Calculations on a free-standing (101) film of 4 cation layers cut from polar orthorhombic (Pca21) HfO2 (polar axis c, with 1 × (OH⁻ added on the positive face and H⁺ added on the negative face) per 36 Å² cell) with r2SCAN+rVV10 (remark: not checked against measurements) yield an average cation Bader charge in cation layer 1 (counted from the positive polar surface) of 2.60 e, an average cation Bader charge in cation layer 2 (counted from the positive polar surface) of 2.65 e, an average cation Bader charge in cation layer 3 (counted from the positive polar surface) of 2.66 e and an average cation Bader charge in cation layer 4 (counted from the positive polar surface) of 2.60 e.